Calculated properties

DFT-HSE06 run on As2Se3 (C2/m), interstitial Ta finished: distance from the Ta atom to its nearest neighbour, Se (charge -1) = 2.36 Å
DFT-HSE06 run on wurtzite CdSe (#186), Ta interstitial defect (remark: this charge state isn't settled) finished: distance from the Ta atom to its nearest neighbour, Se (charge +4) = 2.39 Å, distance from the Ta atom to its nearest neighbour, Se (charge +3) = 2.72 Å, distance from the Ta atom to its nearest neighbour, Se (charge +2) = 2.81 Å